{"formula": "reduced-density amorphous InGaZnO4 (ρ = 5.53 g cm⁻³)", "case": "O atom (bonded to 3 In and 1 Zn; 2.80 Å from the defect) at interstitial H (charge -1; as H on metal; nearest metals Zn at 1.6 Å, Zn at 1.7 Å, Zn at 2.9 Å, Zn at 3.1 Å and In at 3.3 Å)", "xc": "HSE06 on r2SCAN geometries", "remark": "such values missed their lab check; a learned potential made the glass; usually not the lowest form at this charge", "¹⁷O C_Q [MHz]": 1.96}